| Crystal | Symmetry | Functional | E$_{form}$ [eV/atom] |
|---|---|---|---|
| Rb4H4TeSSe2 | Cm | DFT-r2SCAN | -0.80 |
| Pt$_4$NbV$_3$ | I4/mmm | DFT-PBEsol | -0.59 |